crystal & space group & method & formation energy from the elements [eV atom⁻¹] \\
\hline
orthorhombic Nb12 Sb1 Sn3 & Pmmm & r2SCAN & -0.26 \\
La2TiO5 & Pnma & r2SCAN & -3.68 \\
Ti4CN3 & R-3m & r2SCAN & -1.72 \\
orthorhombic Fe4 Si2 Y1 & Pnnm & r2SCAN & -0.39 \\